First-principles data

1. trigonal Ca2GdO3 in P-3m1, N_{i} center: r2SCAN meta-GGA (remark: with one O atom pushed out of its site) volume that one added N atom takes up 21.8 Å³
2. 3C-SiC, Ag_{i} center: a hydrogen-like model (on r2SCAN's band mass) (remark: a hydrogen-like estimate) defect's donor level, below the conduction-band bottom 0.04 eV
3. tetragonal Sc4Mg3 in I4/mmm: GGA-PBEsol density 2.59 g/cm³, energy above competing phases 1 meV/atom, states at Fermi level 1.22 per eV per atom
4. monoclinic NaCu2NbS4 in Pc, ISPIN = 1: r2SCAN meta-GGA density 3.26 g/cm³, cohesive energy 4.30 eV/atom
5. tetragonal Ta4FeCu in P4/mcc: r2SCAN meta-GGA bulk modulus 212 GPa
6. monoclinic Cs3(SeH)Se in P21/c: r2SCAN+rVV10 energy of formation -1.06 eV per atom
7. tetragonal Sc2TiPt3 in P4/mmm: GGA-PBEsol bulk modulus 159 GPa
8. Mg2Pt5Ge in Pbam, (201) surface: r2SCAN meta-GGA surface energy 1.49 J/m²
9. CePd2In6Sn in I4/mmm, (001) surface: RPBE adsorption energy of CO by RPBE -0.86 eV, adsorption energy of COOH by RPBE -0.90 eV, adsorption energy of CO less that of COOH by RPBE 0.04 eV
10. monoclinic ordered CuAlTe1.5S0.5 in C2: r2SCAN+rVV10 energy of formation -0.51 eV per atom
11. Heusler Co2MnSb: r2SCAN meta-GGA bulk modulus 182 GPa
12. monoclinic Bi2Zr4O11 in C2/c: r2SCAN meta-GGA density 6.22 g/cm³, energy above competing phases 66 meV/atom, cohesive energy 6.40 eV/atom
13. Hf6Ni16Si7 in Fm-3m, (111) surface, no spin: r2SCAN meta-GGA surface energy 2.52 J/m²
14. hexagonal Lu2TlC in P63/mmc: r2SCAN meta-GGA net moment 0.00 μB per atom
15. monoclinic Cu2ZnGeSe2S2 in C2: the study of doping limits (r2SCAN, against HSE06's band edges) p-type doping limit above the valence-band top 0.19 eV, n-type doping limit below the conduction-band bottom 0.69 eV, higher doping limit 0.69 eV
16. triclinic NaNd3MnTi3O12 in P1: HSE06 hybrid DFT (remark: 4f moments left out) largest atomic moment 4.11 μB, magnetisation 0.00 T, lead of parallel spins over the best other order -4 meV per magnetic atom